First-principles data

Calculations on a Ga atom (neighbours O at 1.84, 1.85, 1.90 and 2.11 Å; H at 1.76 Å; nearest metal Ga at 2.88 Å; 1.76 Å from the defect) at interstitial H (charge -1; as H on metal; nearest metals Ga at 1.8 Å, In at 1.9 Å, In at 3.0 Å, In at 3.6 Å and In at 3.7 Å) in amorphous In-Ga oxide (In:Ga = 1:1) with r²SCAN (remark: not checked against measurements; a learned potential made the glass; usually not the lowest form at this charge; includes a lasting rearrangement of the glass; without the cell's charged background, about 0.2 eV higher per unit of positive charge; with the core hole its sign may differ) yield an initial-state Ga 1s core-level binding energy shift relative to the Ga average in the defect-free film of 0.28 eV and a ΔE_B(Ga 1s, initial state) with respect to the same site in the defect-free cell of 0.26 eV. With optB88-vdW//rev-vdW-DF2, we obtain for RuCp2 adsorbed on Ru(10-15) precovered with 1.8 (Cp) per nm² (slab cell with a surface area of 1.69 nm²) (remark: the same calculation in rev-vdW-DF2 missed its lab check on clean surfaces; an adsorbate's ring lies on the surface, and has nearly left its metal) an adsorption energy (negative values indicate binding) of -2.47 eV. Calculations on the aqueous cleavage of the Si-O bond of Si(OH)F2-OH by HO2⁻ (keeping its O-O bond) (3 further explicit waters, etchant at 1 mol/L, associative path) with ωB97M-V/SMD//B3LYP-D4 (remark: this method missed its lab check) yield a complexation free energy at 25 °C (reactant complex minus separated reactants) of -33.0 kJ/mol, a ΔG_TS1 relative to the sum of the isolated reactants (Si–O bond making, T = 25 °C) of 8.8 kJ/mol, a G(adduct intermediate) − G(separated reactants) at 25 °C of -38.1 kJ/mol, a relative Gibbs energy of TS2 (Si-O cleavage and H transfer, 25 °C, separated reactants = 0) of 36.9 kJ/mol and a Gibbs free energy change from the separated reactants to the product complex at 25 °C of -9.6 kJ/mol. With HSE06-D3(BJ)//r²SCAN+rVV10, we obtain for the etch step (*N)2(*NH)TiF + HF(g) + H2O(g) → (*N)2TiF2···*NH2 + H2O(g) (HF adding across the Ti-N back bond (to *NH), with H2O as the proton's relay; Ti in place of the reacting Si atom) on β-Si3N4(0001) with 6.0 NH2 and 6.0 NH per nm² (1.50 nm² cell) (remark: not checked against measurements) a pre-reaction coadsorption energy of the two molecules (negative values indicate binding) of -1.39 eV.